Computed values

Task: estimate the LMBJ result for LiTaIrIn (space group F-43m).
Answer: calculated energy band gap 1.0 eV

Q: What does evGW0@r2SCAN give for ordered BeCdSe0.5Te1.5 (space group Fmm2)?
A: The calculated energy band gap is 2.5 eV.

Q: What does r2SCAN+SOC give for Sr2AgAu4Sb3 (space group P-4m2)?
A: The calculated energy band gap is 0.0 eV.

Task: estimate the DFT (PBEsol) result for CdZrZnSn (space group Pmmm).
Answer: calculated energy band gap 0.0 eV

Q: What does GW (G₀W₀@HSE06) give for ordered Zn2AsI0.5Br0.5 (space group I-4)?
A: The calculated energy band gap is 2.6 eV.

Task: estimate the DFT (LDA) result for Hg2Zn4Se3Te3 (space group P3m1).
Answer: calculated energy band gap 0.0 eV

Q: What does hybrid DFT (HSE06) give for KHSe (space group Ama2)?
A: The calculated energy band gap is 3.6 eV.

Q: What does hybrid DFT (HSE06) give for Ti5WAu2 (space group P-4m2)?
A: The calculated energy band gap is 0.0 eV.

Task: estimate the r2SCAN+D3(BJ) result for AcLuO2Se (space group C2/m).
Answer: calculated energy band gap 2.3 eV

Experiment gives ZnGeAs2 (I-42d) a band gap of 1.15 eV (chalcopyrite, 300 K).
Task: estimate the PBE0 result for chalcopyrite ZnGeAs2 (space group I-42d).
Answer: calculated energy band gap 1.6 eV

Q: What does GW (G₀W₀@PBE) give for Hf2N2Se (space group P-3m1)?
A: The calculated energy band gap is 1.3 eV.

Q: What does LAK give for K6AgAuO2 (space group P-6m2)?
A: The calculated energy band gap is 1.0 eV.

Q: What does HSE03 give for VMo3 (space group Immm)?
A: The calculated energy band gap is 0.0 eV.

Q: What does DFT (PBEsol) give for ordered BeCd0.5Zn0.5O2 (space group P3m1)?
A: The calculated energy band gap is 0.4 eV.

Q: What does RS-DDH give for ScBrI2 (space group Cm)?
A: The calculated energy band gap is 4.6 eV.

Task: estimate the DFT (PBEsol) result for RhTeS2 (space group C2/m) (+1.6% biaxial strain in the (001) plane).
Answer: calculated energy band gap 0.0 eV

Q: What does hybrid DFT (HSE06) give for ordered NaIn0.5Al0.5Se1.5S0.5 (space group P1)?
A: The calculated energy band gap is 3.1 eV.

Q: What does DD-RSH-CAM give for PtSSe (space group C2/m) ((100) in-plane biaxial strain of +2.4%)?
A: The calculated energy band gap is 0.9 eV.

Task: estimate the hybrid DFT (HSE06) result for ZrPtPb (space group F-43m).
Answer: calculated energy band gap 1.1 eV

Experimentally, unstrained Zn2TiO4 (cubic inverse spinel, Fd-3m) has an optical gap of 3.56 eV (direct Tauc plot, phase assigned within multiphase powder, diffuse reflectance Tauc plot).
Q: What does DFT (r2SCAN) give for Zn2TiO4 (space group Imma) (same cell size and shape as Zn2HfO4)?
A: The calculated energy band gap is 2.1 eV.

Experiment gives unstrained ZnSnSb2 (chalcopyrite, I-42d) a band gap of 0.4 eV.
Q: What does DFT (r2SCAN) give for ZnSnSb2 (space group I-42d) (+1.5% biaxial strain parallel to (110), zero out-of-plane strain)?
A: The calculated energy band gap is 0.0 eV.

Q: What does hybrid DFT (HSE06) give for RbTaSCl4 (space group C2)?
A: The calculated energy band gap is 3.5 eV.

Task: estimate the hybrid DFT (HSE06) result for ZrTi2Ni3Si3 (space group P3m1) (+3% biaxial strain parallel to (0001), zero out-of-plane strain).
Answer: calculated energy band gap 0.8 eV

Task: estimate the DD-r2SCANH+SOC result for Ca2AlNbO6 (space group I4/m) (same cell size and shape as Sr2AlNbO6).
Answer: calculated energy band gap 5.7 eV